Simulation summary

[HSE06+D3(BJ)//r²SCAN+rVV10] a single Zn adatom on bare AlN(10-10) (remark: the same calculation in r2SCAN+rVV10 missed its lab check on metal adatoms): adsorption energy relative to the free atom (negative = bound) = -1.040 eV
[PBEsol on HSE06 geometries] monoclinic ZrO2 (No. 14), defect pair of an Al dopant on a Zr site and a Cl dopant on an O site, charge -1, spin 1/2, on the O site with 3 Zr at a mean 2.09 Å, about C1 symmetry, nucleus: Zr with 6 O at 2.11 to 2.29 Å and 1 Cl at 2.52 Å, with the most spin (remark: hardly checked against measurements for such a metal; much of the isotropic part may be the PAW potential's error; the isotropic part is numerically unsure by about 3 MHz; the orbital term is left out, and may be large; the isotropic part lacks core polarization): ⁹¹Zr Fermi contact term A_iso = 33.4 MHz